With HSE06, we obtain for orthorhombic zinc cadmium telluride (ZnCdTe2) (No. 26) a calculated minimum direct energy gap of 1.818 eV.
Calculations on orthorhombic BaAl2Se2Te2 (No. 66) with PET-OMAD-S (machine-learned potential) yield an isotropic shear modulus μ (Hill approximation) of 13.10 GPa, a Young's modulus E in the Hill approximation of 33.34 GPa, a Poisson's ratio νH in the Hill approximation of 0.272, a polycrystalline longitudinal sound velocity of 3.030 km s⁻¹, an aggregate shear-wave velocity VS of 1.696 km s⁻¹ and a Debye temperature from elastic constants of 178.0 K.
Calculations on LaZrCo2 (P4/mmm) with MACE-MPA-0 (machine-learned potential) yield a volume per atom of 19 Å³ per atom.
With r2SCAN+D3(BJ), we obtain for AgAlO2 (P63/mmc) a lowest optical-branch frequency at the BZ center (negative for an imaginary mode) of 45.07 cm^-1, an ε∞ (isotropic average) of 5.323, a long-wavelength index of refraction (isotropic average) of 2.307 and an optical anisotropy Δn (ne − no) of -0.112.